Computed values

amorphous mixed oxide of indium, gallium and zinc in the atomic proportions 5:1:3, In atom (bonded to 5 O; 3.86 Å from the defect) at interstitial H (charge -1; as H on metal; nearest metals Zn at 1.7 Å, In at 1.9 Å, Zn at 2.5 Å, Ga at 2.9 Å and In at 3.2 Å) by r2SCAN meta-GGA (remark: not checked against measurements; a learned potential made the glass; usually not the lowest form at this charge; without the cell's charged background, about 0.2 eV higher per unit of positive charge; with the core hole its sign may differ) → In 1s BE shift (initial state only) vs. mean In BE of the defect-free film -0.15 eV, change in the atom's initial-state In 1s binding energy on introducing the defect -0.32 eV